First-principles data

According to vdW-DF-cx, the (101) surface of Zr4CuHg in P4/mmm (9.3 Å film) has a DOS within ~0.2 eV of E_F of 1.044 states/eV per atom.
According to r²SCAN, the (111) surface of Ir₂P in Fm3̄m (19.4 Å film) has a DOS within ~0.2 eV of E_F of 0.342 states/eV per atom.
According to PW91, a thin (001)-oriented layer of Al₂Ga (about 9 Å thick ({111} on the underlying cubic axes), with Sn for the outermost Al) has a DOS within ~0.2 eV of E_F of 0.513 states/eV per atom.
According to r²SCAN, the (110) surface of VTiCN in P4/mmm (8.3 Å film) has a DOS within ~0.2 eV of E_F of 0.587 states/eV per atom.
At the rev-vdW-DF2 level, the (001) surface of Nb₄N₅ in I4/m (8.6 Å film) shows a DOS within ~0.2 eV of E_F of 0.376 states/eV per atom.
According to r²SCAN, the (112̄0) surface of ordered Ta₀.₅Nb₀.₅C in P6̄m2 (5.5 Å film) (remark: doubtful) has a DOS within ~0.2 eV of E_F of 0.231 states/eV per atom.
At the GGA-PBE level, the (100) surface of PtNiSi2 in Pmn21 (5.3 Å film) shows a DOS within ~0.2 eV of E_F of 0.460 states/eV per atom.
According to GGA-PBE, the (100) surface of Cu₂TiHfGe₂ in I4mm (7.4 Å film) has a DOS within ~0.2 eV of E_F of 0.621 states/eV per atom.
At the WC level, the (110) surface of NiPtFe₂ in Pmmm (6.4 Å film) shows a DOS within ~0.2 eV of E_F of 0.866 states/eV per atom, a degree of spin polarisation around E_F of -61.36 % and a max. atomic spin moment m_s of 2.988 Bohr magnetons.
At the GGA-PBE level, the (001) surface of CuMgAs in P4/nmm (6.2 Å film) (remark: doubtful) shows a DOS within ~0.2 eV of E_F of 0.060 states/eV per atom.
According to GGA-PBE, AlCo in R3̄m has a DOS within ~0.2 eV of E_F of 0.863 states/eV per atom, a mean Fermi velocity ⟨v_F⟩ of 2.622 10⁵ m/s, a degree of spin polarisation around E_F of -43.53 % and a max. atomic spin moment m_s of 1.409 Bohr magnetons.
At the GGA-PBE level, 1T-RhTe₂ in P3̄m1 shows a DOS within ~0.2 eV of E_F of 0.546 states/eV per atom and a mean Fermi velocity ⟨v_F⟩ of 6.354 10⁵ m/s.
According to GGA-PBEsol, the (110) surface of LiPd₂Mn in Fm3̄m (8.5 Å film) (remark: doubtful) has a DOS within ~0.2 eV of E_F of 0.374 states/eV per atom.
At the GGA-PBEsol level, MnP-type IrSi in Pnma shows a DOS within ~0.2 eV of E_F of 0.425 states/eV per atom.
According to LDA, the (001) surface of Al₄Ti in Immm (7.0 Å film) has a DOS within ~0.2 eV of E_F of 1.049 states/eV per atom.
According to GGA-PBE, the (001) surface of NiH in Fm-3m (5.6 Å film) (remark: doubtful) has a DOS within ~0.2 eV of E_F of 0.629 states/eV per atom.
According to PBE+D3(BJ), ZrSeTe in P3m1 has a DOS within ~0.2 eV of E_F of 0.255 states/eV per atom and a mean Fermi velocity ⟨v_F⟩ of 4.216 10⁵ m/s.
At the r²SCAN level, LaPt2Si2 in P4/nmm shows a DOS within ~0.2 eV of E_F of 0.468 states/eV per atom.
At the optB88-vdW level, the (100) surface of C49-TiSi₂ (5.3 Å film) shows a DOS within ~0.2 eV of E_F of 0.840 states/eV per atom.
At the r²SCAN level, a thin (100)-oriented layer of FeMgF₄ (about 10 Å thick ({110} on the underlying tetragonal axes), with Br for the outermost F) shows a DOS within ~0.2 eV of E_F of 0.426 states/eV per atom, a degree of spin polarisation around E_F of -84.37 % and a max. atomic spin moment m_s of 3.465 Bohr magnetons.
According to PBE+rVV10L, the (100) surface of HfTiN in Pmn21 (6.3 Å film) has a DOS within ~0.2 eV of E_F of 1.014 states/eV per atom.
According to LDA (VWN)+SOC, the (110) surface of In in I4/mmm (13.5 Å film) has a DOS within ~0.2 eV of E_F of 0.515 states/eV per atom.
According to GGA-PBE, the (112̄0) surface of WSiC₂ in P3m1 (4.6 Å film) has a DOS within ~0.2 eV of E_F of 0.417 states/eV per atom.
At the r²SCAN level, Pb₄HgPt in I422 shows a DOS within ~0.2 eV of E_F of 0.396 states/eV per atom.
According to LDA, the (110) surface of Fe₂MoTi in P4/mmm (8.3 Å film) has a DOS within ~0.2 eV of E_F of 1.194 states/eV per atom, a degree of spin polarisation around E_F of -1.20 % and a max. atomic spin moment m_s of 0.433 Bohr magnetons.
According to GGA-PBEsol, the (100) surface of rutile RuO₂ (4.5 Å film) has a DOS within ~0.2 eV of E_F of 0.904 states/eV per atom.
At the GGA-PBEsol level, the (101̄0) surface of TaZrC₂ in R3̄m (4.6 Å film) shows a DOS within ~0.2 eV of E_F of 0.652 states/eV per atom.
According to GGA-PBEsol, the (001) surface of MoCo2B4 in Immm (6.2 Å film) has a DOS within ~0.2 eV of E_F of 0.625 states/eV per atom.
At the GGA-PBE level, orthorhombic Cu₂GeSe₃ shows a DOS within ~0.2 eV of E_F of 0.176 states/eV per atom.
According to LDA, NiSi2 in Fm-3m has a DOS within ~0.2 eV of E_F of 0.297 states/eV per atom and a mean Fermi velocity ⟨v_F⟩ of 6.777 10⁵ m/s.
According to GGA-PBE, MgNi in Pm3̄m has a DOS within ~0.2 eV of E_F of 0.584 states/eV per atom and a mean Fermi velocity ⟨v_F⟩ of 4.138 10⁵ m/s.
According to SCAN, the (100) surface of Ti2SiGe in C2/m (8.7 Å film) has a DOS within ~0.2 eV of E_F of 0.649 states/eV per atom.